Q: What does r2SCAN give for Cs2Ca2AsSb (P4mm)?
A: The lattice constant a is 5.309 Å, the lattice constant c is 8.591 Å, the density is 3.721 g/cm³, the mean distance to the nearest neighbour is 3.316 Å and the mean distance from Cs to its 14 nearest neighbours is 4.215 Å.

Q: What does SevenNet-l3i5+D3(BJ) (machine-learned potential) give for Sr$_2$HfSe$_4$ (Pbam)?
A: The formation energy is -1.75 eV/atom.